First-principles data

Within DFT-r2SCAN, BaCaZn(0 1 0) (C2/m) (8.8 Å thick) is found to have an E_surf of 0.4 J m⁻².
Ge3Se4(0 1 0) (C2/m) (7.4 Å thick) was studied in PBEsol+D3(BJ) (remark: doubtful: it includes the strain energy of another functional's geometry), where its E_surf equals 0.6 J m⁻².
CaCu2In(0 0 1) (Pmma) (7.2 Å thick) was studied in PET-OMat-S (machine-learned potential), where its E_surf equals 0.6 J m⁻².
MgHfCuZn(1 1 0) (F-43m) (6.7 Å thick) was studied in DFT-PBEsol, where its E_surf equals 1.7 J m⁻².
Within HSEsol, the (100) surface of TiTa8 (I4/mmm) (14.7 Å film) (remark: doubtful: it includes the strain energy of another functional's geometry) is found to have an E_surf of 2.7 J m⁻².
The (110) surface of Zr4N (Cmce) (8.4 Å film) was studied in MS-B86bl (remark: doubtful: it includes the strain energy of another functional's geometry), where its E_surf equals 2.2 J m⁻².
Co7Ge3(1 0 0) (C2/m) (12.0 Å thick) was studied in DFT-HSE06 (remark: doubtful: it includes the strain energy of another functional's geometry), where its E_surf equals 1.0 J m⁻².
Within PET-OMat-S (machine-learned potential), UIrSi3(1 0 0) (I4mm) (4.1 Å thick) is found to have an E_surf of 1.4 J m⁻².
Within GAM, V3W3Cr2(0 1 0) (Immm) (6.4 Å thick) (remark: doubtful: it includes the strain energy of another functional's geometry) is found to have an E_surf of 3.8 J m⁻².
Within DFT-PBEsol, HgMgTe2(11-20) (R3m) (9.2 Å thick) is found to have an E_surf of 0.3 J m⁻².
The (110) surface of LiZrPtGa (F-43m) (4.4 Å film) was studied in BEEF-vdW (remark: doubtful: it includes the strain energy of another functional's geometry), where its E_surf equals 1.6 J m⁻².
Within OFR2, SrZn3(1 0 0) (Pmmn) (8.6 Å thick) (remark: doubtful: it includes the strain energy of another functional's geometry) is found to have an E_surf of 0.9 J m⁻².
aluminum orthoarsenate(1 0 0) (P21) (13.3 Å thick) was studied in optPBE-vdW (remark: doubtful: it includes the strain energy of another functional's geometry), where its E_surf equals 1.8 J m⁻².
PdTl2Br2Cl4(1 0 0) (I4/mmm) (6.9 Å thick) was studied in PET-MAD-S 1.6 (machine-learned potential), where its E_surf equals 0.1 J m⁻².
hexagonal close-packed elemental barium(0001) (7.1 Å thick) was studied in DFT-HSE06 (remark: doubtful: it includes the strain energy of another functional's geometry), where its E_surf equals 0.3 J m⁻².
Within HISS, the (001) surface of Ta5WMo6 (Immm) (6.8 Å film) (remark: doubtful: it includes the strain energy of another functional's geometry) is found to have an E_surf of 3.4 J m⁻².
FeSbSe(0 1 0) (P21/c) (12.1 Å thick) was studied in DFT-PBEsol, where its E_surf equals 1.2 J m⁻².
SrAg2SeTe(11-20) (P3m1) (9.0 Å thick) was studied in DFT-PBEsol, where its E_surf equals 0.4 J m⁻².
Within DFT-HSE06, Zr2Co2Sn(1 1 0) (Cmmm) (11.2 Å thick) (remark: doubtful: it includes the strain energy of another functional's geometry) is found to have an E_surf of 1.9 J m⁻².
Within MEAM (force field), the (100) surface of Pd4Ni5 (I4/mmm) (7.8 Å film) is found to have an E_surf of 1.8 J m⁻².
Within DFT-HSE06, Hf3Cu4Si2(10-10) (P-62m) (5.4 Å thick) (remark: doubtful: it includes the strain energy of another functional's geometry) is found to have an E_surf of 2.4 J m⁻².
Within MACE-MPA-0 (machine-learned potential), Ir3B2(0 1 0) (Fdd2) (9.0 Å thick) is found to have an E_surf of 2.6 J m⁻².
Within DFT-HSE06, Sc3Zn2In(1 1 0) (P4/mmm) (11.7 Å thick) (remark: doubtful: it includes the strain energy of another functional's geometry) is found to have an E_surf of 1.3 J m⁻².
The (10-11) surface of SnBr2 (P63/m) (8.1 Å film) was studied in SG4 (remark: doubtful: it includes the strain energy of another functional's geometry), where its E_surf equals 0.1 J m⁻².
LaNbSi3(11-20) (P63/mmc) (6.2 Å thick) was studied in PET-MAD-S 1.6 (machine-learned potential), where its E_surf equals 1.6 J m⁻².
Within HSE03, TiMo2(11-20) (P-3m1) (8.8 Å thick) (remark: doubtful: it includes the strain energy of another functional's geometry) is found to have an E_surf of 2.7 J m⁻².
Within DFT-PBEsol, the (010) surface of CdHg4ZnS6 (Cm) (12.2 Å film) is found to have an E_surf of 0.2 J m⁻².
The (100) surface of ErFe2B2 (I4/mmm) (3.6 Å film) was studied in DFT-PBEsol, where its E_surf equals 2.4 J m⁻².
MgLa2ZrO6(0 1 0) (P21/c) (5.8 Å thick) was studied in TM (remark: doubtful: it includes the strain energy of another functional's geometry), where its E_surf equals 1.3 J m⁻².
Within r²SCAN+SOC, TaTi2C3(10-10) (P-3m1) (10.7 Å thick) (remark: doubtful: it includes the strain energy of another functional's geometry) is found to have an E_surf of 3.9 J m⁻².
Within WC, Mg2Rh(1 1 0) (I4/mmm) (4.5 Å thick) (remark: doubtful: it includes the strain energy of another functional's geometry) is found to have an E_surf of 1.4 J m⁻².
Within PET-OMat-S (machine-learned potential), the (0001) surface of Ba3RhC3N3 (P63/m) (8.6 Å film) is found to have an E_surf of 0.3 J m⁻².